crystal, symmetry, case, functional, remark, mean density of states in a window of roughly ±0.4 eV centred on EF [states/eV per atom]
V3Ru5, Pbam, "Hf on the vanadium site (Hf_{V}) (8-fold site), site fraction 1/12", HISS, -, 0.296
Ti2W, P-3m1, "Ta on the Ti site (Ta_{Ti}), site fraction 1/36", HSE12s, "doubtful: the cells may differ in a second way, such as a distortion that only some of them made, so their differences needn't come from the stated change", 1.076